Calculated properties

## Te (tellurium) (space group P3₂21)
HSE06+D3 results
calculated band gap: 1.4 eV
experiment: Te (trigonal): band gap = 0.33 eV (thermal gap)